DFT results

formula & space group & functional & remark & bulk modulus [GPa] \\
\hline
Pd6CuZn2 & Fmmm & PBEsol & - & 183 \\
Cr2Hf2C3 & C2/m & r2SCAN & - & 228 \\
NbTa7N6 & C2/m & PET-OMat-S (machine-learned potential) & - & 299 \\
V2Cr2Al5 & Immm & r2SCAN & doubtful: the cell is unstable against strain in DFT & 99 \\